CH3C(C)C(CC)CHCHCC* dissociation into CCCHCHCCC* and CH3CC* on Ru(0001) by r2SCAN+rVV10//rev-vdW-DF2 (remark: not checked against measurements) → reaction energy (each species adsorbed separately) -0.11 eV
the reaction SiH2Cl* → SiH2* + Cl* on Si-terminated tetragonal MoSi2(112) by RPBE//rev-vdW-DF2 (remark: not checked against measurements) → reaction energy (each species adsorbed separately) -0.33 eV
H-covered (0001) surface of InN, reaction H(g) + H* → H2(g) (abstraction by a radical) at a surface In atom, H-covered to 0.75 monolayer, 1.30 nm² periodic surface cell by HSE06-D3(BJ)//r2SCAN+rVV10 (remark: not checked against measurements) → reaction energy (from the separated reactants to the separated products) -2.01 eV, reaction energy (from the separated reactants to the adsorbed products, before desorption) -2.19 eV, desorption energy of the gaseous product 0.18 eV
reaction MoO2(CH3)F* + H* → MoO2F* + CH4* on the Mo(110) surface by r2SCAN+rVV10//rev-vdW-DF2 (remark: this method puts whole depositions too far uphill) → reaction energy (each species adsorbed separately) 0.38 eV
a-Si3N4 with 4.3 NH2/nm² and 4.3 NH/nm², reaction N-[C4H8O]* + HfI4 → N-HfI3* + [C4H8O]I* at a full inhibitor layer of butanal (bound by butanal → C4H8O*; 0.9 per nm²), 1.16 nm² of surface per supercell by optB88-vdW//r2SCAN+rVV10 (remark: not checked against measurements; its edge-sharing tetrahedra may be unusually reactive; one patch of a glass that a learned potential made; the slab has a lower form) → reaction energy (from the separated reactants to the adsorbed products) -1.70 eV
reaction HfCp(NH)* → HfCpN* + H* on Hf/N-terminated HfN(100) by rev-vdW-DF2 (remark: this method puts whole depositions too far uphill; the program warned about an electronic state) → reaction energy (each species adsorbed separately) 0.54 eV
amorphous Al2O3 with 7.2 OH/nm², reaction O-H* + MoCp2H2 → O-MoH2(C5H5)* + CpH (MoCp2H2 = bis(cyclopentadienyl)dihydridomolybdenum) at a full inhibitor layer of acetic acid (bound by AcOH + OH* → C2H3O2* + H2O; 5.4 per nm²), less one molecule per cell,, 1.11 nm² of surface per supercell by optB88-vdW//r2SCAN+rVV10 (remark: not checked against measurements; one patch of a glass that a learned potential made; the reference layer relaxed to a lower form; the separated products may be too high; the slab has a lower form) → reaction energy (from the separated reactants to the separated products) 1.26 eV
reaction SiOC(CH3)(CHC(CH3)(O))* → acac* + Si* on Ni/Si-terminated NiSi(010) (axes b < a < c), acac: acetylacetonate by optB88-vdW//rev-vdW-DF2 (remark: not checked against measurements) → reaction energy (each species adsorbed separately) -0.40 eV
reaction cyclo[C(CH2CH3)CH2CH2CH2CH]* → cyclo[C(CH2CH3)CH2CH2CHCH]* + H* on Si-terminated CoSi2(111) by r2SCAN+rVV10//rev-vdW-DF2 (remark: not checked against measurements) → reaction energy (each species adsorbed separately) -0.28 eV
the reaction CNH2* → NH2* + C* on W(110) by r2SCAN+rVV10//rev-vdW-DF2 (remark: not checked against measurements) → reaction energy (each species adsorbed separately) -0.98 eV
Si(001)-(2×1):H surface, apart from the reacting sites, reaction Cl* + H* → HCl(g) (recombinative desorption) with one atom from each of two neighbouring top atoms that aren't dimerised (SiH-Cl and SiH-H), slab model with a 2.36 nm² lateral cell by HSE06-D3(BJ)//r2SCAN+rVV10 (remark: not checked against measurements) → reaction energy (to the separated products) 0.93 eV, reaction energy (to the adsorbed products, before desorption) 0.77 eV, desorption energy of the gaseous product 0.16 eV
the reaction CHCHCHCHCHO* → CHCHCHCHCO* + H* on Rh(111) by optB88-vdW//rev-vdW-DF2 (remark: not checked against measurements) → reaction energy (each species adsorbed separately) -0.35 eV